- Al1 Cl8 Nb1 (C2/m): r2SCAN+rVV10 calculated bandgap energy 2.4 eV
- In26 Li1 P26 W1 (F-43m), (1 1 0) surface plane: r2SCAN+rVV10 ionization potential 5.4 eV